Simulation summary

r2SCAN+U gives SrCo3(CO3)4 (R3) a rms displacement along one axis at 298 K (Sr) of 0.101 Å, a rms displacement along one axis at 298 K (Co) of 0.085 Å, a rms displacement along one axis at 298 K (C) of 0.086 Å and a rms displacement along one axis at 298 K (O) of 0.113 Å.
r2SCAN+rVV10 predicts that Ba8Te4Se3S (R-3m) has a rms displacement along one axis at 298 K (Ba) of 0.109 Å, a rms displacement along one axis at 298 K (Te) of 0.110 Å, a rms displacement along one axis at 298 K (Se) of 0.110 Å and a rms displacement along one axis at 298 K (S) of 0.116 Å.
r2SCAN+rVV10 gives PtSnSe4 (C2/m) a rms displacement along one axis at 298 K (Pt) of 0.074 Å, a rms displacement along one axis at 298 K (Sn) of 0.095 Å and a rms displacement along one axis at 298 K (Se) of 0.090 Å.
DFT (r2SCAN) predicts that RhPO4 (Imma) has a rms displacement along one axis at 298 K (Rh) of 0.054 Å, a rms displacement along one axis at 298 K (P) of 0.060 Å and a rms displacement along one axis at 298 K (O) of 0.078 Å.
r2SCAN+U+rVV10 gives CsTiBr₃ (C2/m) a rms displacement along one axis at 298 K (Cs) of 0.182 Å, a rms displacement along one axis at 298 K (Ti) of 0.134 Å and a rms displacement along one axis at 298 K (Br) of 0.152 Å.
DFT (r2SCAN) gives molybdenum triboride (R3̄m) a rms displacement along one axis at 298 K (Mo) of 0.043 Å and a rms displacement along one axis at 298 K (B) of 0.059 Å.
r2SCAN+U gives NiGa2O4 (P4122) a rms displacement along one axis at 298 K (Ni) of 0.061 Å, a rms displacement along one axis at 298 K (Ga) of 0.059 Å and a rms displacement along one axis at 298 K (O) of 0.066 Å.
DFT (r2SCAN) gives lanthanum gallium garnet (Ia3̄d) a rms displacement along one axis at 298 K (La) of 0.066 Å, a rms displacement along one axis at 298 K (Ga) of 0.064 Å and a rms displacement along one axis at 298 K (O) of 0.074 Å.
DFT (r2SCAN) gives B6As (R-3m) a rms displacement along one axis at 298 K (B) of 0.058 Å and a rms displacement along one axis at 298 K (As) of 0.049 Å.
DFT (r2SCAN) predicts that rhabdophane-type samarium phosphate (P6₄22) has a rms displacement along one axis at 298 K (Sm) of 0.073 Å, a rms displacement along one axis at 298 K (P) of 0.075 Å and a rms displacement along one axis at 298 K (O) of 0.098 Å.
DFT (r2SCAN) predicts that BiAlTeO₆ (P3̄1c) has a rms displacement along one axis at 298 K (Bi) of 0.076 Å, a rms displacement along one axis at 298 K (Al) of 0.066 Å, a rms displacement along one axis at 298 K (Te) of 0.056 Å and a rms displacement along one axis at 298 K (O) of 0.079 Å.
DFT (r2SCAN) gives Mg₂HfO₄ (Fd3̄m) a rms displacement along one axis at 298 K (Mg) of 0.071 Å, a rms displacement along one axis at 298 K (Hf) of 0.060 Å and a rms displacement along one axis at 298 K (O) of 0.075 Å.
DFT (r2SCAN) predicts that vanadium monoselenide (P6₃/mmc) has a rms displacement along one axis at 298 K (V) of 0.082 Å and a rms displacement along one axis at 298 K (Se) of 0.076 Å.
DFT (r2SCAN) gives CaFe₂P₂ (I4/mmm) a rms displacement along one axis at 298 K (Ca) of 0.099 Å, a rms displacement along one axis at 298 K (Fe) of 0.081 Å and a rms displacement along one axis at 298 K (P) of 0.086 Å.
DFT (r2SCAN) gives CuSbF₇ (Imma) a rms displacement along one axis at 298 K (Cu) of 0.118 Å, a rms displacement along one axis at 298 K (Sb) of 0.138 Å and a rms displacement along one axis at 298 K (F) of 0.184 Å.
DFT (r2SCAN) predicts that CuMg14AlO16 (P4/mmm) has a rms displacement along one axis at 298 K (Cu) of 0.100 Å, a rms displacement along one axis at 298 K (Mg) of 0.066 Å, a rms displacement along one axis at 298 K (Al) of 0.071 Å and a rms displacement along one axis at 298 K (O) of 0.065 Å.